First-principles data

Task: estimate the r2SCAN+rVV10 with HSE06 band edges result for C2/m MnPS3(001)/R-3m B6As(0001).
Answer: valence band offset Ev(MnPS3) − Ev(B6As) 0.292 eV and conduction band offset Ec(MnPS3) − Ec(B6As) -0.112 eV

Task: estimate the r2SCAN+rVV10 result for P21/m MoTe2(001) on Fd-3m ZnRh2O4(111) (remark: this method failed a lab check: work of separation).
Answer: ideal work of separation (W_sep) 1.29 J/m2

Task: estimate the r2SCAN+rVV10 result for Pmc21 InGaN2(100) [wurtzite (11-20)] on Fm-3m Be2C(111).
Answer: ideal work of separation (W_sep) 2.04 J/m2, shortest nearest-neighbor distance across the interface 1.66 angstrom and interfacial dipole energy 0.247 eV

Q: What does r2SCAN+rVV10 give for R-3m PdCoO2(01-12) on P213 CoSi(110)?
A: The ideal work of separation (W_sep) is 2.28 J/m2, the shortest nearest-neighbor distance across the interface is 1.73 angstrom and the contact potential Vc is -0.100 eV.

Q: What does r2SCAN+rVV10 give for Cmce Bi2TeO6(010) covered by C2/c BiO2(100)?
A: The ideal work of separation (W_sep) is 0.874 J/m2, the shortest nearest-neighbor distance across the interface is 2.25 angstrom and the interfacial dipole energy is -2.17 eV.

Q: What does r2SCAN+rVV10 give for P-6m2 WC(11-20) covered by Pm-3n V3Sn(110)?
A: The ideal work of separation (W_sep) is 6.26 J/m2, the shortest nearest-neighbor distance across the interface is 1.92 angstrom and the contact potential Vc is -0.824 eV.

Q: What does r2SCAN meta-GGA give for orthorhombic SrZn2O3 (space group Immm, #71)?
A: The elastic shear modulus is 61 GPa and the elastic modulus is 158 GPa.

Q: What does r2SCAN+rVV10 with HSE06 band edges give for R-3m AgScO2(01-12) on P63cm GdInO3(10-10) (remark: 4f levels left out)?
A: The valence band offset Ev(AgScO2) − Ev(GdInO3) is 1.10 eV and the conduction band offset Ec(AgScO2) − Ec(GdInO3) is 1.09 eV.